DFT results

Ag2Mn2AlS6 (space group C2/m, No. 12) by DFT-r2SCAN (remark: without LO-TO splitting) → top optical phonon 356 cm⁻¹